| Crystal | Symmetry | Case | Theory | Remark | Valence band maximum below the vacuum level [eV] |
|---|---|---|---|---|---|
| Ge3Si | P-4m2 | (100) surface, ending in GeSi over 2 Ge, from the bulk band edges | r²SCAN | - | 4.9 |
| Ga2GeTe | I-42d, tetragonal | (101) surface, top layer half a plane of Ga, then Te, from the bulk band edges | HSE06 | - | 4.8 |
| NdHO | P4/nmm, tetragonal | (100) surface, top layer HO, then 2 Nd, from the bulk band edges | r²SCAN | 4f levels left out | 4.3 |
| Cu2InAlS4 | I-4, tetragonal | (102) surface, top layer Cu2InAlS3, then S, from the bulk band edges | r²SCAN | - | 5.4 |